Computed values

When ThOs2Ge2 (space group I4/mmm, No. 139) is calculated with r2SCAN meta-GGA, the Re(ε) at 633 nm is 11 and the dielectric loss factor ε″ at 633 nm wavelength is 9.9.

When Sc4IrPd3 (space group P4/mmm, No. 123) is calculated with r2SCAN meta-GGA, the Re(ε) at 633 nm is -4.3 and the dielectric loss factor ε″ at 633 nm wavelength is 7.9.

We ran r2SCAN meta-GGA on YZrIr4 (space group F-43m, No. 216) and found that its Re(ε) at 633 nm is -0.06 and its dielectric loss factor ε″ at 633 nm wavelength is 47.

When SrIrCuAl5 (space group Imm2, No. 44) is calculated with r2SCAN meta-GGA, the Re(ε) at 633 nm is -5.7 and the dielectric loss factor ε″ at 633 nm wavelength is 21.

We ran r2SCAN meta-GGA on YbRhIn4 (space group Pmma, No. 51) and found that its Re(ε) at 633 nm is -2.5 and its dielectric loss factor ε″ at 633 nm wavelength is 34.

When CaIrZnAl (space group Cmc2_1, No. 36) is calculated with r2SCAN meta-GGA, the Re(ε) at 633 nm is -2.3 and the dielectric loss factor ε″ at 633 nm wavelength is 17.

We ran r2SCAN meta-GGA on La2Al3 (space group Fdd2, No. 43) and found that its Re(ε) at 633 nm is -2.9 and its dielectric loss factor ε″ at 633 nm wavelength is 25.

We ran r2SCAN meta-GGA on MgPt2 (space group I4_1/amd, No. 141) and found that its Re(ε) at 633 nm is -12 and its dielectric loss factor ε″ at 633 nm wavelength is 22.

When Ir4PtIn5 (space group P4/mmm) is calculated with r2SCAN meta-GGA, the Re(ε) at 633 nm is -1.2 and the dielectric loss factor ε″ at 633 nm wavelength is 13.

When Y5Al3 (space group I4/mcm, No. 140) is calculated with r2SCAN meta-GGA, the Re(ε) at 633 nm is -2.8 and the dielectric loss factor ε″ at 633 nm wavelength is 17.

We ran r2SCAN meta-GGA on SrAuCd (space group Pnma, No. 62) and found that its Re(ε) at 633 nm is -6.9 and its dielectric loss factor ε″ at 633 nm wavelength is 16.

We ran r2SCAN meta-GGA on Ca6As2ON (space group P4/mmm, No. 123) and found that its Re(ε) at 633 nm is 3.8 and its dielectric loss factor ε″ at 633 nm wavelength is 0.39.

We ran r2SCAN meta-GGA on V4W5Mo (space group P4/mmm, No. 123) and found that its Re(ε) at 633 nm is -0.54 and its dielectric loss factor ε″ at 633 nm wavelength is 25.

When LaCu4Zn (space group F-43m, No. 216) is calculated with r2SCAN meta-GGA, the Re(ε) at 633 nm is -3.1 and the dielectric loss factor ε″ at 633 nm wavelength is 28.

We ran r2SCAN meta-GGA on BaSr2CaAu (space group P4/mmm, No. 123) and found that its Re(ε) at 633 nm is -5.0 and its dielectric loss factor ε″ at 633 nm wavelength is 8.9.

We ran r2SCAN meta-GGA on ScCo3Si7 (space group R-3c, No. 167) and found that its Re(ε) at 633 nm is 21 and its dielectric loss factor ε″ at 633 nm wavelength is 25.